DFT results

| Compound | Symmetry | Case | Functional | Calculated Eg^dir [eV] |
|---|---|---|---|---|
| KCa4AsO3 | P-6m2 | -1% biaxial strain in the (10-10) plane | HSE06@PBE | 2.285 |
| BaSrSb4O12 | P2/m | +1.5% uniaxial strain along [100] | HSE06@PBE | 4.610 |